DFT results

[DFT-HSE06] tetragonal In2YAlN4 in #82: calculated lowest direct bandgap = 2.632 eV
[HSEsol] cubic RuO2 in #225: calculated lowest direct bandgap = 2.996 eV
[DFT-PBE] tetragonal Al2PSb in #115, +1.2% strain applied along the [100] axis: calculated lowest direct bandgap = 0.589 eV
[revPBE] monoclinic InGa3P4 in #8: calculated lowest direct bandgap = 0.901 eV